Calculated properties

formula	symmetry	system	theory	remark	result
O1-cobalt(IV) oxide	P-3m1, trigonal	2D form, 2L	vdW-DF-cx	-	DOS near EF (about ±0.2 eV) 0.904 states/eV per atom; spin polarization near the Fermi level -43.44 %; largest local spin magnetic moment μ_spin 0.544 μ_B
Mg3ZnS4	P-43m	-	DFT (LDA)	-	atomic volume 21 Å^3/atom
hcp elemental manganese (0001)	-	4.0 Å thick	DFT-r2SCAN	doubtful	DOS near EF (about ±0.2 eV) 1.223 states/eV per atom
Au4Al	R-3m	Ga substituting for Al, 1 in 7	DFT-PBEsol	-	energy of substitution 0.5 eV
PdNiSi2	Pmn21, orthorhombic	neutral N interstitial, simulation box of 32 atoms	DFT-PBEsol	-	greatest distance moved by any host atom 0.762 Å
FeB	I41/amd	(110) surface, 4.1 Å film	DFT-PBEsol	-	average nearest-neighbor distance ⟨dNN⟩ 1.882 Å; vertical distance between the film's topmost and bottommost nuclei 2.895 Å; shortest nearest-neighbor distance 1.727 Å
diphosphorus trisulfide (P2S3)	P-1, triclinic	2D form, 1 ML	PBE0@PBE	-	calculated minimum direct band gap 3.983 eV
bismuth oxysulphide (Bi2O2S)	P-3m1, trigonal	neutral interstitial Bi, simulation box of 30 atoms	DFT-PBEsol	-	greatest distance moved by any host atom 2.664 Å
Ta2NbC3 (010)	Immm, orthorhombic	9.0 Å thick	PET-MAD-S 1.6 (machine-learned potential)	-	specific surface energy 1.5 J m⁻²
Ge2SSe	P21/m	sheet, 3 layers	PW91	-	electron affinity (EA) 3.6 eV
titanium(IV) oxide (TiO2)	I4/mmm, tetragonal	substitutional In on the Ti site, 25% In doping	DFT (LDA)	doubtful: the moment doesn't fit the electron count, so bands are partly filled on this k-mesh	total magnetic moment per cell 0.866 μ_B; largest local spin magnetic moment μ_spin 0.152 μ_B
PtNiCuAl3	R3m, rhombohedral	substitutional Au on the Ni site, 1 of 4 replaced	DFT-PBEsol	-	DOS near EF (about ±0.4 eV) 0.463 states/eV per atom
Ga2Al3Sb5	Cm, monoclinic	neutral Al-on-Ga antisite defect (site 2 of 2), 30-atom supercell, referenced to the pure elements	DFT-PBE	-	formation enthalpy 0.0 eV
ditantalum pentoxide (Ta2O5)	Pmmn, orthorhombic	(010) face, 19.5 Å thick	DFT-PBEsol	-	ionization energy 5.6 eV
r-boron nitride	R3m, rhombohedral	2D form, 1 ML	rVV10	-	formation energy -1.3 eV per atom
LiAuS	Fddd, orthorhombic	neutral S monovacancy, simulation box of 24 atoms	DFT-PBE	-	average outward movement of the atoms coordinating the defect site -0.053 Å; greatest distance moved by any host atom 0.501 Å